r2SCAN+D3(BJ)-ATM predicts that the V_Bi^{0} defect (site 1 of 2) in Bi2Mg2RbCs in #99 (24 atoms per supercell, pure elements as reference) has a formation energy of 3.5 eV.